First-principles data

crystal  symmetry  case  functional  remark  ω_max(Γ) [cm⁻¹]
SrMgPtGe2  I-4m2  +0.75% (001) biaxial strain  HSE12  without LO-TO splitting  286
Ge7C  Amm2  -  GGA-PBEsol  without LO-TO splitting  525